Simulation summary

Formula	Symmetry	Case	Theory	Remark	Result
CdS	P63mc	Cl on S's site at the I2 stacking fault on (0001), charge +1	r2SCAN	-	net atomic charge of Cl from Bader analysis, site nearest the fault plane -0.67 e; distance between chlorine and its closest atom, for Cl on the site nearest the fault plane 2.779 Å; Bader charge on Cl in the bulk-like region far from the fault -0.67 e; shortest interatomic distance to Cl at a site far from the fault 2.776 Å
surface-hydroxylated (0001) α-Al2O3 (areal density of bridging OH = 15.3 nm⁻²)	-	Cl atom (in Cl3Zr; bonded to Zr; accepting an H bond from O; Cl-Zr 2.46 Å) of the adsorbed product of the step O-H* + ZrCl4 → O-ZrCl3* + HCl, adsorption density 0.73 nm⁻²	r2SCAN on r2SCAN+rVV10 geometries	the product may have lower forms	initial-state Bader charge of Cl (no core hole) -0.69 e; atoms-in-molecules (AIM) charge on Cl with the core vacancy present and its charge counted 0.05 e; core-hole-induced increase in the adsorbate's Bader electron count (overestimates CT) 0.19
clean Mo(110)	-	Cl atom (in C10H9ClHf; bonded to Hf, and to 3 Mo of the surface) of reacted HfCp2Cl2 (split into C10H9ClHf (on Mo), H (on Mo) and Cl (on Mo)), adsorption density 0.89 nm⁻²	r2SCAN on r2SCAN+rVV10 geometries	other products may be lower	initial-state Bader charge of Cl (no core hole) -0.70 e; atoms-in-molecules (AIM) charge on Cl with the core vacancy present and its charge counted -0.15 e; core-hole-induced increase in the adsorbate's Bader electron count (overestimates CT) 0.61
F/Si(100)-(2×1) (1 ML, one F per dimer atom)	-	Cl atom (in Cl3Zr; bonded to Zr; one of 3 alike) of reacted ZrCl4 (split into Cl3FZr (with F from the slab, on F) and Cl (on Si)), adsorption density 0.85 nm⁻²	r2SCAN on r2SCAN+rVV10 geometries	other products may be lower	initial-state Bader charge of Cl (no core hole) -0.57 e; atoms-in-molecules (AIM) charge on Cl with the core vacancy present and its charge counted 0.12 e; core-hole-induced increase in the adsorbate's Bader electron count (overestimates CT) 0.14; full span of initial-state Cl 2p3/2 XPS shifts within the set of like atoms (highest − lowest) 0.09 eV
clean RuAl(110)	-	Cl atom (in Cl3Nb; bonded to Nb, and to Ru of the surface) of reacted NbCl5 (split into Cl3Nb (on Al and Ru) and 2 × Cl (on Al and Ru)), adsorption density 1.00 nm⁻²	r2SCAN on r2SCAN+rVV10 geometries	other products may be lower	initial-state Bader charge of Cl (no core hole) -0.54 e; atoms-in-molecules (AIM) charge on Cl with the core vacancy present and its charge counted -0.03 e; core-hole-induced increase in the adsorbate's Bader electron count (overestimates CT) 0.73
clean Cu(111)	-	Cl atom (bonded to Si) of intact adsorbed SiH3Cl, adsorption density 1.14 nm⁻²	r2SCAN on r2SCAN+rVV10 geometries	at best metastable, as a reacted form is lower	initial-state Bader charge of Cl (no core hole) -0.74 e; atoms-in-molecules (AIM) charge on Cl with the core vacancy present and its charge counted -0.08 e; core-hole-induced increase in the adsorbate's Bader electron count (overestimates CT) 0.62
amorphous SiO2 with 4.1 F per nm²	-	Cl atom (bonded to Si of the surface) of reacted MoOCl4 (split into Cl3MoO (on O) and Cl (on Si)), coverage 0.69 per nm²	r2SCAN on r2SCAN+rVV10 geometries	one small patch, and a learned potential made the glass; the surface is metastable, as it has a lower form; other products may be lower	initial-state Bader charge of Cl (no core hole) -0.75 e; atoms-in-molecules (AIM) charge on Cl with the core vacancy present and its charge counted 0.02 e; core-hole-induced increase in the adsorbate's Bader electron count (overestimates CT) 0.18
amorphous Si3N4 (NH2: 4.3 nm⁻², NH: 4.3 nm⁻²)	-	Cl atom (bonded to B; one of 3 alike) of intact adsorbed BCl3, adsorption density 0.86 nm⁻²	r2SCAN on r2SCAN+rVV10 geometries	one small patch, and a learned potential made the glass; the surface is metastable, as it has a lower form	initial-state Bader charge of Cl (no core hole) -0.73 e; atoms-in-molecules (AIM) charge on Cl with the core vacancy present and its charge counted 0.03 e; core-hole-induced increase in the adsorbate's Bader electron count (overestimates CT) 0.13; full span of initial-state Cl 2p3/2 XPS shifts within the set of like atoms (highest − lowest) 0.36 eV
O(2×2)/Ru(0001) surface with hcp-site O at 1/4 ML coverage	-	Cl atom (bonded to Si, and to Ru of the surface) of intact adsorbed SiH2Cl2, adsorption density 0.99 nm⁻²	r2SCAN on r2SCAN+rVV10 geometries	at best metastable, as a reacted form is lower	initial-state Bader charge of Cl (no core hole) -0.70 e; atoms-in-molecules (AIM) charge on Cl with the core vacancy present and its charge counted -0.09 e; core-hole-induced increase in the adsorbate's Bader electron count (overestimates CT) 0.39
hydroxylated monoclinic HfO2(-111) surface (2.3 terminal OH/nm², 2.3 bridging OH/nm²)	-	Cl atom (in ClSi; bonded to Si, and to Hf of the surface) of reacted SiCl2 (split into ClSi (on Hf and O) and Cl (on Hf)), adsorption density 0.76 nm⁻²	r2SCAN on r2SCAN+rVV10 geometries	other products may be lower	initial-state Bader charge of Cl (no core hole) -0.74 e; atoms-in-molecules (AIM) charge on Cl with the core vacancy present and its charge counted -0.01 e; core-hole-induced increase in the adsorbate's Bader electron count (overestimates CT) 0.23
clean AlN(10-10)	-	Cl atom (bonded to 2 Al of the surface) of reacted AlCl3 (split into AlCl2 (on Al and N) and Cl (on Al)), adsorption density 1.08 nm⁻²	r2SCAN on r2SCAN+rVV10 geometries	other products may be lower	initial-state Bader charge of Cl (no core hole) -0.85 e; atoms-in-molecules (AIM) charge on Cl with the core vacancy present and its charge counted -0.05 e; core-hole-induced increase in the adsorbate's Bader electron count (overestimates CT) 0.17
Ir(111)-(2×2) with 0.25 ML of O in fcc sites	-	Cl atom (bonded to Si; one of 5 alike) of intact adsorbed Si2Cl6, adsorption density 0.98 nm⁻²	r2SCAN on r2SCAN+rVV10 geometries	at best metastable, as a reacted form is lower	initial-state Bader charge of Cl (no core hole) -0.72 e; full span of initial-state Cl 2p3/2 XPS shifts within the set of like atoms (highest − lowest) 0.28 eV
clean TiN(100)	-	Cl atom (bonded to Ti of the surface) of reacted SiCl4 (split into Cl3Si (on Ti) and Cl (on Ti)), adsorption density 0.86 nm⁻²	r2SCAN on r2SCAN+rVV10 geometries	other products may be lower	initial-state Bader charge of Cl (no core hole) -0.67 e; atoms-in-molecules (AIM) charge on Cl with the core vacancy present and its charge counted -0.01 e; core-hole-induced increase in the adsorbate's Bader electron count (overestimates CT) 0.43
clean NiSi(010) surface (indexed in Pnma with b as the shortest axis)	-	Cl atom (bonded to Si, and to Ni of the surface) of intact adsorbed Si2Cl6, adsorption density 0.89 nm⁻²	r2SCAN on r2SCAN+rVV10 geometries	the thin slab distorts; the surface is metastable, as it has a lower form; at best metastable, as a reacted form is lower	initial-state Bader charge of Cl (no core hole) -0.73 e; atoms-in-molecules (AIM) charge on Cl with the core vacancy present and its charge counted -0.12 e; core-hole-induced increase in the adsorbate's Bader electron count (overestimates CT) 0.55
RhAl	Pm-3m	Cl trapped at a vacancy of Rh, Cl next to 8 Al and 5 Rh	r2SCAN	-	partial charge on chlorine from Bader analysis -1.13 e; QTAIM atomic basin volume of Cl 17.3 Å³
bare C54-TiSi2(001)	-	Cl atom (bonded to H, and to Ti of the surface) of intact adsorbed HCl, coverage 0.64 per nm²	r2SCAN on r2SCAN+rVV10 geometries	the thin slab distorts; the surface is metastable, as it has a lower form; at best metastable, as a reacted form is lower	initial-state Bader charge of Cl (no core hole) -0.37 e; atoms-in-molecules (AIM) charge on Cl with the core vacancy present and its charge counted 0.04 e; core-hole-induced increase in the adsorbate's Bader electron count (overestimates CT) 0.77
adsorbate-free CoSi2(111) cut to expose an intact Si-Co-Si sandwich layer	-	Cl atom (bonded to Hf; one of 2 alike) of intact adsorbed HfCl4, adsorption density 0.91 nm⁻²	r2SCAN on r2SCAN+rVV10 geometries	at best metastable, as a reacted form is lower	initial-state Bader charge of Cl (no core hole) -0.61 e; atoms-in-molecules (AIM) charge on Cl with the core vacancy present and its charge counted 0.04 e; core-hole-induced increase in the adsorbate's Bader electron count (overestimates CT) 0.56; full span of initial-state Cl 2p3/2 XPS shifts within the set of like atoms (highest − lowest) 0.31 eV
bare amorphous InGaZnO4	-	Cl atom (bonded to Mo, and to In of the surface) of intact adsorbed MoO2Cl2, coverage 0.86 per nm²	r2SCAN on r2SCAN+rVV10 geometries	one small patch, and a learned potential made the glass; partly dissociated, with a bond stretched by over 18%; at best metastable, as a reacted form is lower	initial-state Bader charge of Cl (no core hole) -0.63 e; atoms-in-molecules (AIM) charge on Cl with the core vacancy present and its charge counted 0.04 e; core-hole-induced increase in the adsorbate's Bader electron count (overestimates CT) 0.24
clean NiAl(110)	-	Cl atom (in Cl3Ge; bonded to Ge, and to Al of the surface; one of 2 alike) of reacted GeCl4 (split into Cl3Ge (on Al and Ni) and Cl (on Al and Ni)), adsorption density 1.08 nm⁻²	r2SCAN on r2SCAN+rVV10 geometries	other products may be lower	initial-state Bader charge of Cl (no core hole) -0.64 e; atoms-in-molecules (AIM) charge on Cl with the core vacancy present and its charge counted -0.04 e; core-hole-induced increase in the adsorbate's Bader electron count (overestimates CT) 0.60
trinickel aluminide	Pm-3m	Cl(i) diffusion, highest-energy TS for 3D migration, Cl coordination: 3 Ni + 1 Al	r2SCAN	run without spin, though r2SCAN would give the crystal moments	partial charge on chlorine from Bader analysis -0.82 e; QTAIM atomic basin volume of Cl 13.4 Å³
bare, distorted (100) surface of cubic TaN	-	Cl atom (bonded to Ta of the surface; Cl-surface Ta 2.41 Å) of reacted Cl2 (split into 2 × Cl (on Ta)), adsorption density 0.65 nm⁻²	r2SCAN on r2SCAN+rVV10 geometries	the thin slab distorts; the surface is metastable, as it has a lower form; other products may be lower	initial-state Bader charge of Cl (no core hole) -0.67 e; atoms-in-molecules (AIM) charge on Cl with the core vacancy present and its charge counted -0.01 e; core-hole-induced increase in the adsorbate's Bader electron count (overestimates CT) 0.38
gaseous trichloro(propyl)silane (Si(nPr)Cl3)	-	Cl atom (bonded to Si; one of 3 alike), molecule in vacuo	r2SCAN on r2SCAN+rVV10 geometries	-	initial-state Bader charge of Cl (no core hole) -0.75 e; atoms-in-molecules (AIM) charge on Cl with the core vacancy present and its charge counted 0.04 e